Formula; Space group; System; Theory; Longest Pb–X distance (X = first-shell neighbor) [Å]; Strain averaged over the two transverse directions [%]
PbSi3C2Ge2; #35; -1% uniaxial deformation along [001]; r2SCAN; 2.680; 0.271